First-principles data

- (101)-oriented α-cristobalite SiO2 with 4.9 single surface silanol groups per square nanometer, etch step (*O)3Ti(OH) + HF(g) + H2O(g) → (*O)3TiF + H2O(g) + H2O(g) (HF replacing OH, with H2O as the proton's relay; Ti in place of the reacting Si atom), 1.63 nm² supercell: HSE06-D3(BJ)//r²SCAN+rVV10 with a CCSD(T) cluster correction (remark: not checked against measurements; a lower adsorbed state, with the proton already passed, may exist) co-adsorption energy of the two reactant molecules (negative if bound) -1.35 eV